First-principles data

According to revPBE+D3, a substitutional bromine impurity at the sulfur site in Ga₂In₂SSe₃ (P3m1) (1 out of 4) (remark: doubtful: it includes the strain energy of another functional's geometry) has a substitution energy E_sub of 0.66 eV.

According to PET-OMAD-S (machine-learned potential), a substitutional iodine impurity at the tellurium site (site 4 of 5) in Pt₂HfSeTe₅ (P3m1) (1 out of 20) (remark: doubtful: it includes the strain energy of another functional's geometry) has a substitution energy E_sub of 0.28 eV.